First-principles data

Hf2CAs (R3m) | DFT (r2SCAN) (remark: doubtful: two programs disagree under PBEsol) | resistivity times mean free path, ρλ (along c): 23.50 10⁻¹⁶ Ω m²
BaZn2GaGe (I-4m2), at the lattice parameters of BaAu2GaGe | DFT (r2SCAN) | resistivity times mean free path, ρλ (along c): 21.79 10⁻¹⁶ Ω m²
CaAu2Ge2 (I4/mmm), at the lattice parameters of CaPd2Ge2 | DFT (r2SCAN) | resistivity times mean free path, ρλ (along c): 11.49 10⁻¹⁶ Ω m²
Mo4Cu (I4/m), at the lattice parameters of Mo4Ag | DFT-PBEsol | resistivity times mean free path, ρλ (along c): 7.591 10⁻¹⁶ Ω m²
Ag2HfZn3 (P4/mmm), on the lattice of Mg2HfZn3 | DFT-PBEsol | resistivity times mean free path, ρλ (along c): 15.68 10⁻¹⁶ Ω m²
La3ZnN (P4/mmm) | DFT (r2SCAN) | resistivity times mean free path, ρλ (along c): 21.02 10⁻¹⁶ Ω m²
LaCu2B2C (I4/mmm), at the lattice parameters of LaIr2B2C | DFT (r2SCAN) | resistivity times mean free path, ρλ (along c): 11.07 10⁻¹⁶ Ω m²
LaRh2Ge2 (I4/mmm) | DFT (r2SCAN) | resistivity times mean free path, ρλ (along c): 10.62 10⁻¹⁶ Ω m²
Zr2RuN3 (P-3m1) | DFT (r2SCAN) | resistivity times mean free path, ρλ (along c): 10.57 10⁻¹⁶ Ω m²
SrIrCoSi2 (I-4m2) | DFT (r2SCAN) | resistivity times mean free path, ρλ (along c): 15.90 10⁻¹⁶ Ω m²
TiNbAs (P4/nmm) | DFT-PBEsol | resistivity times mean free path, ρλ (along c): 24.23 10⁻¹⁶ Ω m²
In2Au2Ag (P-3m1) | DFT (r2SCAN) | resistivity times mean free path, ρλ (along c): 17.62 10⁻¹⁶ Ω m²
SrMgZnIn2 (I-4m2) | DFT (r2SCAN) | resistivity times mean free path, ρλ (along c): 13.19 10⁻¹⁶ Ω m²
Co2Zn2Ge (P-3m1) | DFT (r2SCAN) | resistivity times mean free path, ρλ (along c): 27.62 10⁻¹⁶ Ω m²
Ge5C (P3m1) | DFT-PBEsol | resistivity times mean free path, ρλ (along c): 342.4 10⁻¹⁶ Ω m²
KNi2Se2 (I4/mmm), at 8 gigapascals | DFT (r2SCAN) | resistivity times mean free path, ρλ (along c): 27.18 10⁻¹⁶ Ω m²